DFT results

Compound & Space group & Case & Functional & Result \\
\hline
MgAl$_2$GeN$_4$ & I$\bar{4}$2m & +3% (100) biaxial strain, out-of-plane dimension fixed & DFT-r2SCAN & mean distance to the nearest neighbour 1.935 Å; shortest distance from N to its first shell of neighbours 1.902 Å; longest distance from N to its first shell of neighbours 2.101 Å \\
Zn$_2$ZrN$_2$ & P$\bar{3}$m1 & cell parameters taken from Mg$_2$ZrN$_2$ & DFT-r2SCAN & mean distance to the nearest neighbour 2.269 Å; mean distance from the Zn site to its 3 nearest neighbours 2.330 Å \\
Ag$_2$MgGeTe$_4$ & I$\bar{4}$2m & cell parameters taken from K$_2$MgGeTe$_4$ & DFT-r2SCAN & mean distance to the nearest neighbour 2.896 Å; mean distance from the Ag site to its 10 nearest neighbours 3.665 Å \\
CdHg$_4$SeTe$_4$ & R3m & +4.5% (11$\bar{2}$0) biaxial strain, out-of-plane dimension fixed & DFT-r2SCAN & mean distance to the nearest neighbour 2.855 Å; shortest distance from Hg to its first shell of neighbours 2.768 Å; longest distance from Hg to its first shell of neighbours 3.023 Å \\
MoCu2 & I4/mmm & on the lattice of NbCu2 & DFT-r2SCAN & mean distance to the nearest neighbour 2.611 Å; mean distance from the Mo site to its 12 nearest neighbours 2.725 Å \\
Y$_2$Fe$_4$Si$_3$Ge & Amm2 & +2.4% (001) biaxial strain, out-of-plane dimension fixed & DFT-r2SCAN & mean distance to the nearest neighbour 2.441 Å; shortest distance from Si to its first shell of neighbours 2.263 Å; longest distance from Si to its first shell of neighbours 2.274 Å \\
K$_2$TaNbO$_6$ & Imm2 & +2% (010) biaxial strain, out-of-plane dimension fixed & DFT-r2SCAN & mean distance to the nearest neighbour 2.082 Å; shortest distance from O to its first shell of neighbours 1.881 Å; longest distance from O to its first shell of neighbours 2.229 Å \\
Ru$_2$Al$_3$ & I4/mmm & sheared by +2.25% between the [100] and [001] axes & DFT-r2SCAN & mean distance to the nearest neighbour 2.526 Å; shortest distance from Al to its first shell of neighbours 2.502 Å; longest distance from Al to its first shell of neighbours 3.078 Å \\
CoSi & Pnma & +2.4% biaxial strain in the (001) plane, other dimensions held & DFT-r2SCAN & mean distance to the nearest neighbour 2.299 Å; shortest distance from Co to its first shell of neighbours 2.299 Å; longest distance from Co to its first shell of neighbours 2.378 Å \\
Sc$_2$SbSe & P4/mmm & cell parameters taken from Sc$_2$AsSe & DFT-r2SCAN & mean distance to the nearest neighbour 2.733 Å; mean distance from the Sb site to its 6 nearest neighbours 2.735 Å \\
InGa2AlAs4 & Pmm2 & +2.4% biaxial strain in the (100) plane, other dimensions held & DFT-HSE06 & mean distance to the nearest neighbour 2.522 Å; shortest distance from In to its first shell of neighbours 2.644 Å; longest distance from In to its first shell of neighbours 2.655 Å \\
rock-salt GaTe & Fm-3m & -3% uniaxial strain along [111], other dimensions held & DFT-r2SCAN & mean distance to the nearest neighbour 2.901 Å; shortest distance from Ga to its first shell of neighbours 2.901 Å; longest distance from Ga to its first shell of neighbours 2.901 Å \\
Ti$_3$Se & Cmcm & cell parameters taken from Ti$_3$S & DFT-r2SCAN & mean distance to the nearest neighbour 2.523 Å; mean distance from the Se site to its 9 nearest neighbours 2.553 Å \\
SrHfO$_3$ (strontium hafnate) & R3c & cell parameters taken from SrTiO$_3$ & DFT-PBEsol & mean distance to the nearest neighbour 2.059 Å; mean distance from the Hf site to its 6 nearest neighbours 1.991 Å \\
vacancy-ordered double perovskite cesium titanium bromide & - & cell parameters taken from Cs$_2$ZrBr$_6$ & DFT-r2SCAN & mean distance to the nearest neighbour 2.831 Å; mean distance from the Ti site to its 6 nearest neighbours 2.528 Å \\
Ta$_7$Pt & I4/mmm & uniaxially strained by -1.5% along [100], zero transverse strain & DFT-r2SCAN & mean distance to the nearest neighbour 2.789 Å; shortest distance from Pt to its first shell of neighbours 2.807 Å; longest distance from Pt to its first shell of neighbours 2.833 Å \\